Calculated properties

conversion of adsorbed CH2C(CH)O and adsorbed oxygen into adsorbed CH2C(C)O and adsorbed OH on Ru(0001) / RPBE//rev-vdW-DF2 / ETS − EIS, with the reactants adsorbed separately as the initial state: 1.52 eV
the reaction SiH4* + Br* → SiH3* + HBr* on Si-terminated C49-TiSi2(021) (axes a < c < b) / r2SCAN+rVV10//rev-vdW-DF2 (remark: the same calculation in rev-vdW-DF2 missed its lab check; DFT didn't follow the whole path) / ETS − EIS, with the reactants adsorbed separately as the initial state: 0.90 eV
the reaction Al(CH3)2* + CuI* → Al(CH3)2I* + Cu* on Al-terminated θ-CuAl2(001) / optB88-vdW//rev-vdW-DF2 (remark: the same calculation in rev-vdW-DF2 missed its lab check) / ETS − EIS, with the reactants adsorbed separately as the initial state: 0.61 eV
elementary step acac* + N2H4* -> Hacac* + NH2NH* on the Mo(111) surface, Hacac: acetylacetone (enol), acac: acetylacetonate / r2SCAN+rVV10//rev-vdW-DF2 (remark: the same calculation in rev-vdW-DF2 missed its lab check) / ETS − EIS, with the reactants adsorbed separately as the initial state: 0.55 eV
the reaction CH2CHCH2O* + O* → CH2CHCHO* + OH* on Cu(111) / r2SCAN+rVV10//rev-vdW-DF2 (remark: the same calculation in rev-vdW-DF2 missed its lab check) / ETS − EIS, with the reactants adsorbed separately as the initial state: 0.88 eV
Langmuir–Hinshelwood step cyclo[CCHCHCHCHCH](a) + O(a) → cyclo[CCCHCHCHCH](a) + OH(a) over Ir(111) / rev-vdW-DF2 (remark: this method missed its lab check) / ETS − EIS, with the reactants adsorbed separately as the initial state: 1.55 eV
reaction Ti(NH)I3* + H* → Ti(NH)I2* + HI* on the N/Ti-terminated TiN(100) surface / RPBE//rev-vdW-DF2 (remark: only an estimate, as no saddle converged) / ETS − EIS, with the reactants adsorbed separately as the initial state: 1.48 eV
reaction of adsorbed HCl with adsorbed O to give adsorbed OH and adsorbed Cl on the (110) surface of CoAl terminated by both Al and Co / optB88-vdW//rev-vdW-DF2 (remark: the same calculation in rev-vdW-DF2 missed its lab check) / ETS − EIS, with the reactants adsorbed separately as the initial state: 0.01 eV